C40 VSi2 (space group P6222), (0001) surface, 8.4 Å film | DFT (PBEsol) | work function φ: 4.2 eV [observed: VSi2 (P6222): work function 3.2 eV (298 K)]
Nb2AlC MAX phase, (10-10)-oriented surface, 13.4 Å thick film | r2SCAN meta-GGA | work function φ: 4.1 eV
rhombohedral C2 Ti1 V1 (space group R-3m), (10-10)-oriented surface, 5.2 Å thick film | DFT (PBE) | work function φ: 4.1 eV
Fe1 Ni3, film, in (111) orientation,, slab thickness of about 8 Å | DFT (PBEsol) | work function φ: 5.2 eV
orthorhombic Cd1 Mg1 O4 Zn2 (space group Amm2), (010)-oriented surface, 12.0 Å thick film | DFT (PBE) | work function φ: 5.4 eV
tetragonal In1 Te1 (space group I4/mcm), (101)-oriented surface, 10.8 Å thick film | r2SCAN meta-GGA | work function φ: 4.2 eV
monoclinic Au1 In2 Sb2 (space group P2/c), (001)-oriented surface, 11.4 Å thick film | r2SCAN meta-GGA | work function φ: 4.3 eV
Bi1 Sb1 Te3, neutral Te_Sb in a sheet, 20-atom supercell | DFT (PBEsol) | work function φ: 4.8 eV
Fe2 Ni1, film, in (10-10) orientation,, approximately 10 Å thick, {211} in cubic notation, with ruthenium replacing the outermost iron | DFT-LDA | work function φ: 5.0 eV
Tl, film, in (0001) orientation,, slab thickness of about 14 Å | DFT-LDA | work function φ: 3.8 eV
cubic B6 Y1 (space group Pm-3m), (111)-oriented surface, 4.7 Å thick film | DFT-LDA (remark: doubtful) | work function φ: 4.8 eV [observed: B6 Y1 (Pm-3m): work function 2.22 eV (thermionic emission)]
Bi-I, (11-20)-oriented surface, 13.6 Å thick film | DFT (PBEsol) | work function φ: 4.0 eV [observed: Bi (R-3m): work function 4.31 eV (298 K, photoelectric)]
B2 ScRu, (110)-oriented surface, 6.8 Å thick film | DFT (PBE) | work function φ: 4.2 eV
Br1 Hf1 N1, neutral V_N in a sheet, 24-atom supercell | DFT (PBEsol) (remark: doubtful) | work function φ: 3.8 eV
hexagonal Si1 Ta1 (space group P6_3/mmc), (0001)-oriented surface, 14.8 Å thick film | DFT-LDA | work function φ: 5.0 eV
hexagonal Au1 Li2 P1 (space group P6_3/mmc), (0001)-oriented surface, 15.6 Å thick film | r2SCAN+SOC | work function φ: 1.7 eV
InAl6 (space group C2/m), (100) surface, 9.4 Å film | DFT (PBE) | work function φ: 3.8 eV
monoclinic Ge1 Pt2 Si1 (space group P2_1/m), (010)-oriented surface, 7.3 Å thick film | BLYP | work function φ: 4.3 eV
Al1 Ge1 Mn1, film, in (100) orientation,, roughly 8 Å in thickness, outermost Mn sites occupied by Hf | DFT (PBEsol) | work function φ: 3.6 eV
4H-Au, (0001)-oriented surface, 7.2 Å thick film | DFT (PBE) | work function φ: 5.4 eV [observed: Au (Fm-3m): work function 5.3 eV (approximate)]
monoclinic Si2 Ti1 Zr1 (space group P2_1/m), (010)-oriented surface, 5.5 Å thick film | revPBE | work function φ: 3.8 eV
hexagonal C2 Si1 Ta1 (space group P6_3mc), (11-20)-oriented surface, 8.0 Å thick film | DFT (PBE) | work function φ: 4.0 eV
fluorite-type PtSn2, (111)-oriented surface, 14.9 Å thick film | DFT (PBEsol) | work function φ: 4.1 eV
tetragonal Lu1 Os2 Si2 (space group I4/mmm), (100)-oriented surface, 8.2 Å thick film | DFT (PBE) | work function φ: 4.5 eV
Ti4O5 (space group I4/m), (100) surface, 13.3 Å film | r2SCAN+D3(BJ)-ATM | work function φ: 2.6 eV
cubic Bi1 Mg3 (space group Pm-3m), (111)-oriented surface, 7.9 Å thick film | DFT (PBEsol) | work function φ: 3.7 eV
CeCo2Si2 (space group I4/mmm), (100) surface, 3.9 Å film | DFT (PBEsol) | work function φ: 4.0 eV
TaNbP2 (space group Pc), (010) surface, 4.7 Å film | r2SCAN meta-GGA | work function φ: 4.6 eV
trigonal Fe1 Mn1 Ni1 (space group P3m1), (11-20)-oriented surface, 6.1 Å thick film | DFT (PBEsol) (remark: doubtful) | work function φ: 4.5 eV
rhombohedral Hf2 N3 Zr2 (space group R3m), (11-20)-oriented surface, 4.8 Å thick film | DFT (PBE) | work function φ: 3.3 eV
S5 Se1 Ti3, neutral V_S (site 2 of 5) in a sheet, 27-atom supercell | r2SCAN meta-GGA (remark: doubtful) | work function φ: 5.4 eV
tetragonal As1 Ga3 Sb2 (space group I-4m2), (100)-oriented surface, 6.3 Å thick film | DFT (PBEsol) (remark: doubtful) | work function φ: 4.6 eV